First-principles data

Crystal & Space group & System & Method & Remark & Result \\
\hline
amorphous Ta2O5 with 4.7 OH per nm² & - & reaction O-H* + RuCpEt(CO)2 → O-Ru(C5H5)(CO)2* + C2H6 (RuCpEt(CO)2 = dicarbonyl(cyclopentadienyl)(ethyl)ruthenium), 1.27 nm² cell & r2SCAN+rVV10 & this method missed its lab check on barriers; one patch of a glass that a learned potential made; the slab has a lower form & energy barrier with respect to the adsorbed state 1.14 eV; transition-state energy relative to the separated reactants -0.01 eV \\
aqueous conversion of [SbF2(OH)(H2O)2] (distorted square pyramidal, singlet) to [SbF2(OH)(H2O)] (seesaw, singlet) & - & H₂O(l) used to balance the equation & r2SCAN-D4/SMD//B3LYP-D4 with no outer waters & not checked against measurements & standard Gibbs free energy change at 25 °C -9.3 kJ mol⁻¹ \\
pristine am-Al$_{2}$O$_{3}$ surface & - & O atom (bonded to 2 H, and to Al of the surface; donating an H bond to O) of intact adsorbed H2O, adsorption density 0.90 nm⁻² & HSE06 ΔSCF on r2SCAN+rVV10 geometries & one small patch, and a learned potential made the glass; at best metastable, as a reacted form is lower & O 1s binding energy (referenced to the vacuum level of the adsorbate-free surface, calibrated to one measured line) 540.03 eV; O 1s BE shift from the substrate signal 3.21 eV \\
Ru(0001), with a quarter layer of O in hcp hollows (2×2) & - & F atom (bonded to 3 Ru of the surface) of reacted SF4 (split into F3S (on Ru) and F (on Ru)), coverage 0.99 per nm² & RPBE ΔSCF on r2SCAN+rVV10 geometries & not checked against measurements; other products may be lower & shift in fluorine 1s binding energy, referred to the vacuum level by adding the adsorbate-free surface's work function, from the average for nonequivalent S-bonded F atoms in SF$_{4}$ vapor -5.65 eV \\
carbon at the coincidence-lattice interface of iridium (111) with the nitrogen-terminated (0001) face of WC-type TaN & - & solute coverage 1 atom per 1.02 nm², 16:13 coincidence cell, 13.9° rotation, TaN strained 2.7% and 2.7% & RPBE & the same calculation in r2SCAN missed its lab check; an idealized interface, with no sites tried inside the TaN; the fracture surfaces are metastable & Δ(2γ_int) per solute atom in the Rice-Wang model, solute on the Ir fracture surface (negative = embrittling) -1.00 eV \\
LuTe$_{3}$ (lutetium tritelluride) & Cmcm & DFT-r2SCAN optimised structure, a$_{0}$ < c$_{0}$ < b$_{0}$ & r2SCAN + Boltzmann transport with a constant mean free path & this method missed its lab check; without dispersion, so weakly bound layers or chains may lie too far apart; so anisotropic that a polycrystal's value can lie far from the mean; numerically unsure, as it hardly conducts in one direction & apparent carrier concentration from the magnitude of the mean Hall coefficient at 295 K 1.93 ×10²² cm⁻³ \\
a-In–Ga–Zn–O with cation ratio In:Ga:Zn = 2:1:1 & - & In atom (bonded to 6 O at 2.11 to 2.53 Å), quenched structure 1, no defects & HSE06 on r2SCAN geometries & such values missed their lab check, which had only other elements; a learned potential made the glass & ¹¹⁵In NMR quadrupolar coupling parameter C_Q -186 MHz \\
Sc(Me-amd) adsorbed on Sc/Si-terminated ScSi(010) (axes c < a < b) & - & Me-amd: N,N'-dimethylacetamidinate & rev-vdW-DF2 & the program warned about an electronic state & shortest adsorbate-to-substrate Sc–Si bond distance 2.65 Å; d$_{min}$(Sc_ads-Sc_surf) 3.29 Å; shortest adsorbate-to-substrate N–Sc bond distance 2.13 Å; Sc–N bond length in the adsorbate 2.24 Å; length of the longest C-N bond within the adsorbed species 1.47 Å; Sc–C bond length in the adsorbate 2.18 Å \\